Calculated properties

* SiO2(101) (α-cristobalite, 4.9 single silanols/nm²), band of the Si-O stretch of OH bonded to Si (mixed with the bend of OH bonded to Si; motion of the slab's own bonds; the lower in wavenumber of 2 such; 2 modes per cell) at the reacting site before the step O-SiMe3* + AlMe2(OiPr) → O-AlMe(OiPr)* + SiMe4 (earlier: SiMe3(NMe2) binds at O-H and loses NMe2 as HNMe2), 1.6 nm² cell: GGA-PBEsol (remark: such values missed their lab check in r2SCAN+rVV10) intensity-weighted ⟨ν̃_harm⟩ 891 cm-1
* OH-covered monoclinic HfO2(-111) (2.3 terminal OH nm⁻², 2.3 bridging OH nm⁻²), band of the bend of OH bonded to two Hf (the higher in wavenumber of 2 such; 2 modes per cell) at the reacting site before the step O-H* + MoOCl4 → O-MoOCl3* + HCl, 1.3 nm² cell: r2SCAN+rVV10 (remark: such values missed their lab check in r2SCAN+rVV10; other bonds also changed, which the equation doesn't show) intensity-weighted ⟨ν̃_harm⟩ 1084 cm-1, ω_harm (D in place of H) 786 cm-1
* β-Si3N4(0001) with NH2 and NH coverages of 6.0 and 6.0 nm⁻², band of the N-H stretch of hydrogen-bonded NH2 bonded to Si (the higher in wavenumber of 2 such; one mode per cell) at the reacting site before the step N-H* + N-Hf(NH2)3* → (N)2Hf(NH2)2* + NH3 (earlier: HfCl4 binds at N-H and loses Cl as HCl, then NH3 replaces the grafted group's Cl with NH2, releasing HCl (three times)), 1.5 nm² cell: GGA-PBEsol (remark: such values missed their lab check in r2SCAN+rVV10) harmonic frequency 3151 cm-1
* bare molybdenum (110) substrate, gain peak (mostly the C-O stretch of CO bonded to W; the lower in wavenumber of 2 such) in the infrared difference spectrum (after less before, reacting groups only, field normal to the surface, 20 cm-1 line width) of the step W(CO)6 → W(CO)5* + CO*, 1.1 nm² cell: r2SCAN+rVV10 (remark: such values missed their lab check in r2SCAN+rVV10; the product may have lower forms) harmonic frequency 2062 cm-1
* θ-Al2O3 [C2/m], aluminum vacancy neighboring a nitrogen substitutional on oxygen, charge +4, at a 3-fold site of O, Cs symmetry, local vibrational mode: the 3rd highest of 3, mostly of atoms other than the defect's N: r²SCAN (remark: its lab check passed, but had no case like this; the structure may be metastable in r2SCAN) harmonic vibrational frequency 1099 cm-1, harmonic wavenumber for a supercell of 100 lattice sites with single-k-point sampling 1097 cm-1